The (001) surface of ZrS2 in Fd-3m (10.3 Å film) was studied in GGA-PBEsol, where its electron affinity equals 5.33 eV.

the Mg2RaS3(010) surface in Immm (5.2 Å thick film) was studied in r2SCAN+D4, where its electron affinity equals 2.01 eV.

the PbMgSe2(100) surface in C2/m (10.1 Å thick film) was studied in r²SCAN, where its electron affinity equals 3.62 eV.

the NaKGe2As2(11-20) surface in P3m1 (7.6 Å thick film) was studied in r²SCAN, where its electron affinity equals 2.63 eV.

Within MVS, a sheet of LiO2Cl in P42/ncm (2 layers) is found to have an electron affinity of 1.65 eV.

the BiBa2SbO6(010) surface in C2/m (9.0 Å thick film) was studied in r²SCAN, where its electron affinity equals 3.82 eV.

Within HSE06+D3(BJ), an isolated sheet of Ti2ZrHf2S10 in C2/m (1L nanosheet) is found to have an electron affinity of 5.34 eV.

the InHg2AgS4(010) surface in Cm (4.1 Å thick film) was studied in LDA, where its electron affinity equals 4.07 eV.

Within r²SCAN, the Zn2Ag2TeO6(010) surface in C2/m (9.2 Å thick film) is found to have an electron affinity of 4.04 eV.

An isolated sheet of Li2SeI6 in R-3 (1L nanosheet) was studied in HSE06+D3, where its electron affinity equals 4.32 eV.

Within r²SCAN, the ScLiSi2O6 pyroxene(001) surface in C2/c (10.1 Å thick film) is found to have an electron affinity of 2.84 eV.

A neutral Se-on-S antisite (site 2 of 5) in a sheet of SnHf2S5Se (cell size N_atoms = 27) was studied in LDA, where its electron affinity equals 5.77 eV.

Within rev-vdW-DF2, the PtBa6S5(010) surface in C2/m (6.7 Å thick film) is found to have an electron affinity of 2.88 eV.

Within HSE, the AgScF4(010) surface in P2_1/c (5.2 Å thick film) is found to have an electron affinity of 2.72 eV.

Within HSE, a (100) slab of sellaite (MgF2) (13.9 Å thick film) is found to have an electron affinity of 2.37 eV.

the PdCs2H4(100) surface in P4_2/mnm (9.2 Å thick film) was studied in GGA-PBEsol, where its electron affinity equals 1.38 eV.

The (100) surface of Cu2InAlS2Se2 in C2 (13.8 Å film) was studied in vdW-DF3-opt2, where its electron affinity equals 4.06 eV.

the VNaF4(001) surface in P2_1/c (7.3 Å thick film) was studied in GGA-PBEsol, where its electron affinity equals 3.99 eV.

Within AM05, the SnCs2Br4I2(100) surface in I4/mmm (7.9 Å thick film) is found to have an electron affinity of 4.79 eV.

Within HSE, an isolated sheet of CoSBr in C2/m (1L nanosheet) is found to have an electron affinity of 4.42 eV.

Within r2SCAN+D3(BJ), an isolated sheet of W2HfO8 in P-3m1 (3L) is found to have an electron affinity of 5.12 eV.

An isolated sheet of Sn2HfSe6 in P-31m (2L) was studied in LDA, where its electron affinity equals 6.00 eV.

the ordered Ga0.5Al0.5P(001) surface in P2_1/m (19.3 Å thick film) was studied in GAM, where its electron affinity equals 3.64 eV.

Rh replacing Pt (site 3 of 3) in a sheet of Pt3VS2Se6 (Rh doping level: 16.7%) was studied in HSE, where its electron affinity equals 5.05 eV.

As measured, InN (P63mc) has an electron affinity of 5.7 eV. the wurtzite InN(10-10) surface in P6_3mc (9.2 Å thick film) was studied in GGA-PBEsol, where its electron affinity equals 4.85 eV.

the ZnBa2AsSb(010) surface in P2_1/m (11.5 Å thick film) was studied in r²SCAN, where its electron affinity equals 2.69 eV.

Within GGA-PBEsol, the (001) surface of RbHgBr3 in C2/m (10.2 Å film) is found to have an electron affinity of 3.88 eV.

Within r²SCAN, the InCa3N3(0001) surface in P6_3/m (7.5 Å thick film) is found to have an electron affinity of 2.87 eV.

Within HSE, the Ga2GeS(110) surface in I-42d (7.9 Å thick film) is found to have an electron affinity of 3.66 eV.

The (110) surface of Na2Tl3Br5 in C2/m (8.4 Å film) was studied in r²SCAN, where its electron affinity equals 2.30 eV.

The (001) surface of IrPTe in Pbca (6.1 Å film) was studied in TASK, where its electron affinity equals 3.81 eV.

The (100) surface of BeCd3S4 in I-42m (5.6 Å film) was studied in r2SCAN+rVV10, where its electron affinity equals 5.16 eV.